First-principles data

formula, symmetry, case, theory, remark, result
adsorbate-free Si(001)-(2 × 1), -, "reaction H2O(g) → OH* + H* (dissociative adsorption) at facing atoms of two dimer rows (bare Si and bare Si), 2.36 nm² cell", transition-state theory on RPBE//r2SCAN+rVV10, "r2SCAN+rVV10 missed its lab check on barriers; a state with two lone dangling bonds may have a lower, spin-polarized form", log10 of the rate constant (s⁻¹) for reaction from the adsorbed state at 800 °C 9.8; log10 of the rate constant (s⁻¹) for reaction from the adsorbed state at 1000 °C 10.3
"Gd:ZrO2 in the antipolar Pbca phase, 12.5 cation% Gd, with compensating V_O on 3.12% of O sites", -, "clamped to the polar phase's (111) plane at -2% biaxial strain, in its own lowest orientation, one quasi-random Zr28Gd4O62 cell", r2SCAN+rVV10, -, effective number of nearest neighbors of Gd 7.0; average bond length of Gd 2.319 Å; effective number of nearest neighbors of Zr 6.6; average bond length of Zr 2.134 Å; effective number of nearest neighbors of O 3.4; average bond length of O 2.148 Å
β-Si3N4(10-10) with 4.5 × 10¹⁴ NH2/cm² and 4.5 × 10¹⁴ NH/cm², -, "etch step (*N)3Si(NH2) + HF(g) → (*N)2SiF(NH2) + *NH (HF breaking the Si-N back bond), 1.32 nm² cell", r2SCAN+rVV10, this method missed its lab check on barriers; a higher saddle may lie on the way, reaction barrier measured from the adsorbed initial state 1.70 eV; TS energy relative to isolated reactants 0.83 eV; ΔE‡_rev 1.42 eV
Al3Pt2, P-3m1, "freestanding 0.97-nm-diameter nanowire oriented along the [0001] direction, 24 atoms per repeat, as Al14Pt10, 300 K, current along the wire", PBEsol + non-self-consistent spin-orbit coupling on rescaled r2SCAN geometries, not checked against measurements, conductance in the ballistic limit 3.98 G₀; Sharvin conductance per unit area 0.419 ×10¹⁵ S/m²; area-normalized ballistic conductance relative to bulk 1.38; conductivity relative to bulk at the same constant relaxation time 0.742
non-crystalline Ga-Zn oxide of metal composition Ga:Zn = 5:1, -, "O atom (bonded to 3 Ga; 2.16 Å from the defect) at an O vacancy (charge +2; the missing O was bonded to 3 Ga; nearest metals Ga at 2.2 Å, Ga at 2.3 Å, Ga at 2.4 Å, Ga at 2.9 Å and Ga at 3.3 Å)", LAK on r2SCAN geometries, such values missed their lab check; a learned potential made the glass, ¹⁷O quadrupolar coupling constant C_Q 5.86 MHz
alpha-quartz SiO2(0001) carrying 9.7 geminal silanols per square nanometre, -, "gain peak (mostly the O-H stretch of hydrogen-bonded OH bonded to Hf and Si) in the infrared difference spectrum (after less before, reacting groups only, field normal to the surface, 20 cm-1 line width) of the step O-H* + HfCl4 → O-HfCl3* + HCl, 1.4 nm² cell", r2SCAN+rVV10, not checked against measurements; the product may have lower forms, "increase in IIR per cell, reported as one line of the same peak amplitude 18 km/mol"
"MoSi2(110) surface step SiClI(a) → SiCl(a) + I(a) (tetragonal phase, Mo/Si-terminated)", -, -, optB88-vdW//rev-vdW-DF2, "the same calculation in rev-vdW-DF2 missed its lab check; no saddle, as the path falls straight to the products", energy of the highest point on the proposed path relative to the adsorbed reactant 0.16 eV
Ga_As near the Al2O3/In0.5Ga0.5As(001) heterointerface on the cation-terminated face, -, "7.9 Å into the In0.5Ga0.5As from interface 2, the lower cation-terminated (001) face of In0.5Ga0.5As against Al2O3, at a site bonded to 2 Ga + 2 In", HSE, one site in one model; this method missed its lab check, "isotropic HFCC (69Ga) of the atom with the largest spin population, charge state +1 -56.6 MHz"
OCHCH2CO(ads) → CHCH2CO(ads) + O(ads) on the Ir(100) surface, -, -, RPBE//rev-vdW-DF2, not checked against measurements, "reaction energy E_rxn, non-interacting separate adsorbates -0.24 eV"
amorphous oxide with a metal composition of In:Ga:Zn = 10:1:1, -, "O atom (bonded to 4 In at 2.07 to 2.28 Å), defect-free, quenched sample 7", LAK on r2SCAN geometries, such values missed their lab check; a learned potential made the glass, ¹⁷O quadrupolar coupling constant C_Q -2.24 MHz
ordered AlSb0.125As0.875, F-43m, "Ir(Al), an ordered alloy, on the 16e site with 3 As + 1 Sb neighbours at a mean 2.49 Å", r²SCAN, -, Bader charge on Ir for defect charge state q = +2 -0.32 e; Bader charge on Ir for defect charge state q = +1 -0.33 e; Bader charge on Ir for defect charge state q = -1 -0.45 e
HfZrO4, Pc, "Sr on Hf's site next to W on Hf's site, polar orthorhombic phase, Hf and Zr in alternate (001) planes, charge +1, spin 1/2, about C1 symmetry, nucleus: Hf with 7 O at 2.03 to 2.27 Å, 2.08 Å from the atom with the most spin", HSE, this charge is never the stable one, site spin magnetisation (Voronoi-cell integration) -0.014 electrons; s-orbital spin population in the atom's PAW sphere -0.001 electrons; PAW-sphere p spin population of the atom -0.001 electrons; Nd↑ − Nd↓ in the atom's PAW sphere -0.013 electrons
surface step Zn(C2H5)(acac)* → Zn(C2H5)* + acac* on the Pt(111) surface, -, acac: acetylacetonate, rev-vdW-DF2, this method missed its lab check; a bond is so stretched that an adsorbate may be little more than its pieces; a pose with a barely broken bond is lower, activation energy from the adsorbed reactant 0.63 eV
aluminium arsenide, F-43m, "knocked-on aluminum atom, bonded to 4 As, 144-atom cell at 0 K, kicked along [0.34 0.92 -1], 49° from pointing at a bonded neighbour, on a line that passes 1.0 Å from the Al atom 3.9 Å ahead, one trajectory after a recoil of 9.95 eV", r2SCAN molecular dynamics, -, PKA kinetic energy at t = 3.99 fs 9.48 eV; PKA kinetic energy at t = 5.35 fs 9.16 eV; PKA kinetic energy at t = 8.16 fs 8.34 eV; PKA kinetic energy at t = 11.12 fs 7.47 eV; PKA kinetic energy at t = 15.85 fs 6.54 eV; PKA kinetic energy at t = 24.27 fs 5.77 eV
AlH(CH3) adsorbed on Al/Co-terminated CoAl(110) precovered with 6.6 Cl per nm², -, 0.91 nm² cell, rev-vdW-DF2, this method missed its lab check on clean surfaces; a bond is so stretched that an adsorbate may be little more than its pieces; an adsorbed state may be short-lived, "formation energy relative to Al(s) and CH4(g) -1.32 eV; change in adsorbate binding energy from the clean surface (positive = weakened, negative = strengthened) 0.22 eV"
non-crystalline Ga-Zn oxide of metal composition Ga:Zn = 2:1, -, "O atom (neighbours Ga at 1.84 Å (which has 4 O), Ga at 1.90 Å (4 O), Ga at 1.90 Å (5 O)), defect-free, quenched sample 7, 1 eV broadening, energy scale calibrated to ZnO's measured peak", r2SCAN with a full core hole, not checked against measurements; a learned potential made the glass, "peak absorption cross section at the oxygen K edge (1st peak out of 4) 1.08 Mb; oxygen K-edge photoabsorption cross section at peak 2 of 4 1.00 Mb; maximum cross-section of the 3rd of 4 peaks in the O K-edge absorption spectrum 0.68 Mb; O K-edge NEXAFS peak height (absolute cross section, 4th of 4 peaks) 0.52 Mb"
"loss of one O atom from adsorbed O3 to the Ru(10-15) surface, leaving O2* and O*, at an oxygen precoverage of 8.9 atoms per nm²", -, 1.35 nm² cell, harmonic transition-state theory on rev-vdW-DF2, "this method missed its lab check on clean surfaces' barriers; an adsorbed state may be short-lived; it may split as it lands; the layer rearranges into a higher form than its reference, and a lower one may exist; the search may have missed a lower arrangement of the layer; the barrier may be far too high, as the top wasn't joined to the reactant; no saddle, as the path falls straight to the products", log10 of the rate constant of the forward reaction in s⁻¹ at 200 °C 9.5; log10 of the rate constant of the forward reaction in s⁻¹ at 300 °C 10.1; log10 of the rate constant of the forward reaction in s⁻¹ at 400 °C 10.6
"one Ta atom on free-standing monolayer 1H-MoS2 with one S vacancy in the upper face, at 4% biaxial tension", -, -, rev-vdW-DF2 on r2SCAN+rVV10 geometries, the same calculation in r2SCAN+rVV10 missed its lab check, "E_sheet + E_free atom − E_sheet+atom at the most stable site 6.72 eV; penetration transition-state energy vs. free atom -4.40 eV; energy change from an adatom on the pristine sheet to the most stable site -3.04 eV; energy difference between the penetration transition state and an adatom on the pristine sheet, positive if the transition state is higher -0.71 eV"
[Sn(CH2N5)(OH)(H2O)2] in aqueous solution, -, "distorted seesaw, singlet, ligand bound by 1 ring N; ligand, in any protonation state: 5-aminotetrazolate", B3LYP-D4/C-PCM with no outer waters, -, bond length d(Sn–N) to the ligand's ring donor atom 2.269 Å; bond length R(Sn–OH) 2.086 Å; shortest Sn–OH2 bond length 2.578 Å; max. tin–water bond length r(Sn–Ow) 2.584 Å
2H-molybdenum(IV) sulfide, -, "Ti(Mo)-Se(S) complex, 2H polytype, at the measured lattice, charge -2, atom: Ti with 5 S at 2.40 Å and 1 Se at 2.52 Å, part of the defect", HSE06 ΔSCF on r2SCAN geometries, "such values missed their lab check, which had only other elements", Ti 2p XPS chemical shift vs. Ti on the Mo site (q = -2) -0.04 eV
niobium subnitride, P-31m, "vacancy-mediated migration of Y, on Nb's site, paired with a vacancy of Nb", RPBE on r2SCAN geometries, the same calculation in r2SCAN missed its lab check, diffusion activation energy at constant vacancy concentration 3.11 eV
"(Ca, Zr) co-doped layered hexagonal GaN with 16.7% Ca and 16.7% Zr on the cation sites, layers held flat", -, "clamped to the wurtzite phase's (0001) plane at 0% biaxial strain, one quasi-random Ga32Ca8Zr8N48 cell", HSE06 on r2SCAN+rVV10 geometries, this method missed its lab check, calculated energy gap (counting any defect levels) 2.75 eV
rutile GeO2, P42/mnm, "Au migration by the interstitial mechanism, path: the lowest for long-range travel along one line, charge +1", HSE, not checked against measurements, "Em 0.40 eV; migration volume (positive if pressure raises the barrier) -2.0 Å³; biaxial strain sensitivity of the activation energy for migration, (001) plane, tension positive -32 meV/%; min. dE_m/dε over orientations (uniaxial stress ∥ [100], tensile ε > 0) -21 meV/%; (∂Em/∂ε)_max over orientations, uniaxial stress along [100], tension positive 4 meV/%"
hydroxyl-terminated monoclinic HfO2(-111) with 2.3 terminal and 2.3 bridged OH per nm², -, "band of the Hf-O stretch of OH bonded to two Hf (mixed with the bend of OH bonded to two Hf; one mode per cell) at the reacting site after the step O-H* + O-Hf(OH)3* → (O)2Hf(OH)2* + H2O (earlier: HfCl4 binds at O-H and loses Cl as HCl, then H2O replaces the grafted group's Cl with OH, releasing HCl (three times)), 1.3 nm² cell", rev-vdW-DF2, such values missed their lab check in r2SCAN+rVV10; the product may have lower forms, band position (harmonic approximation) 532 1/cm